First-principles data

* interstitial H in the near-interface region of the Al2O3/In0.5Ga0.5As(110) system, 0.2 Å into the amorphous Al2O3 from interface 2, the lower (110) face of In0.5Ga0.5As against Al2O3, bonded to 1 As at charge +1, bonded to 1 Al + 1 Ga at charge -1: TASK (remark: one site in one model; one charge is only metastable; the H stays a proton, with its electrons on the stack's own atoms; the same calculation in HSE06 missed its lab check) thermodynamic charge-state transition energy (+1/0) from the valence band top of In0.5Ga0.5As 1.48 eV